Compound & System & Functional & Remark & Stable charge state at the VBM of Al$_{0.25}$Ga$_{0.75}$N [e] & Thermodynamically stable charge state at E$_F$ = E$_{CBM}$ in Al$_{0.25}$Ga$_{0.75}$N [e] \\
\hline
N_O near the interface of the SiO$_2$-capped polar faces of Al$_{0.25}$Ga$_{0.75}$N & 1.3 Å into the amorphous SiO2 from interface 1, the metal face, (0001), of Al0.25Ga0.75N against SiO2, at a site bonded to 1 Ga + 2 Si & TASK & one site in one model; shallow levels aren't counted & 0.00 & -1 \\
Si dangling-bond site backed by three N and substituted with Sb, near the interface of Si$_3$N$_4$ on the polar orientations of Al$_{0.25}$Ga$_{0.75}$N & 5.1 Å into the amorphous Si3N4 from interface 2, the N face, (000-1), of Al0.25Ga0.75N against Si3N4 & HISS & one site in one model; shallow levels aren't counted; its depth differs with its charge & 2 & -2 \\